Sc4TaN5 (space group C2/m); r2SCAN meta-GGA; formation enthalpy: -2.04 eV atom⁻¹
orthorhombic W2C; r2SCAN meta-GGA; formation enthalpy: -0.01 eV atom⁻¹ [measured: W2C (β): formation enthalpy = -26 kJ/mol (single crystal)]
monoclinic WO2 (space group P21/c); HSE06 hybrid DFT; formation enthalpy: -1.88 eV atom⁻¹ [measured: formation enthalpy = -134 kcal/mol]
ScSbTe3 (space group R-3); r²SCAN+D4; formation enthalpy: -0.69 eV atom⁻¹
Cs3K3Pd2PtC6 (space group C2); r2SCAN meta-GGA; formation enthalpy: -0.07 eV atom⁻¹
K2Cu3Se3 (space group P4/nmm); r²SCAN+rVV10; formation enthalpy: -0.66 eV atom⁻¹
Cs2MoSiN4 (space group F-43m); HSE06 hybrid DFT; formation enthalpy: -0.63 eV atom⁻¹
AlWO4 (space group C2/m); HSE06 hybrid DFT; formation enthalpy: -2.52 eV atom⁻¹
La2CuSbSe5 (space group Pnma); r²SCAN+rVV10; formation enthalpy: -1.39 eV atom⁻¹
Sn4P3 (space group R-3m); DFT (PBEsol); formation enthalpy: -0.07 eV atom⁻¹
OsGe2 (space group C2/m); r2SCAN meta-GGA; formation enthalpy: -0.06 eV atom⁻¹
Ni3GeO6 (space group R-3); r²SCAN+U; formation enthalpy: -1.30 eV atom⁻¹
Na2In2Sb7As (space group P2_1/m); HSEsol; formation enthalpy: -0.20 eV atom⁻¹
TlAgO2 (space group I4/mmm); r2SCAN meta-GGA; formation enthalpy: -0.38 eV atom⁻¹
Mn2Al3Ge (space group C2); r2SCAN meta-GGA; formation enthalpy: -0.15 eV atom⁻¹
Na3Al3W2O12 (space group Ia-3d); r2SCAN meta-GGA; formation enthalpy: -2.66 eV atom⁻¹
Sr4La5C18 (space group P4/mmm); r2SCAN meta-GGA; formation enthalpy: -0.21 eV atom⁻¹
NiBeSi (space group Pnma); r2SCAN meta-GGA; formation enthalpy: -0.29 eV atom⁻¹
MoCoB (space group Pnma); r2SCAN meta-GGA; formation enthalpy: -0.38 eV atom⁻¹
HfSnO3 (space group R3m); HSE06 hybrid DFT; formation enthalpy: -2.54 eV atom⁻¹
AsO2 (space group Pnma); r²SCAN+rVV10; formation enthalpy: -1.27 eV atom⁻¹ [measured: As2O4 (phase not stated): formation enthalpy = -734.3 kJ/mol (298 K)]
Sc2Zr6TiC9 (space group P-31m); r2SCAN meta-GGA; formation enthalpy: -0.84 eV atom⁻¹
CuGaAlF7 (space group P-1); r²SCAN+D4; formation enthalpy: -2.92 eV atom⁻¹
LuHfCN (space group P4/mmm); r2SCAN meta-GGA; formation enthalpy: -1.51 eV atom⁻¹
LaPdAs (space group P6_3/mmc); r2SCAN meta-GGA; formation enthalpy: -1.40 eV atom⁻¹
Nb2CN (space group R-3m); r2SCAN meta-GGA; formation enthalpy: -0.93 eV atom⁻¹
MgTiTaN3 (space group P-6m2); r2SCAN meta-GGA; formation enthalpy: -1.51 eV atom⁻¹
Tl5VO5 (space group P1); r²SCAN+rVV10; formation enthalpy: -1.39 eV atom⁻¹
Zr7N6Cl2 (space group P-3m1); r2SCAN meta-GGA; formation enthalpy: -1.92 eV atom⁻¹
SiSF8 (space group R3m); rev-vdW-DF2; formation enthalpy: -2.39 eV atom⁻¹
K11In(PO4)4 (space group P1); r²SCAN+rVV10; formation enthalpy: -2.36 eV atom⁻¹
MgAgB (space group P-3m1); r2SCAN meta-GGA; formation enthalpy: -0.11 eV atom⁻¹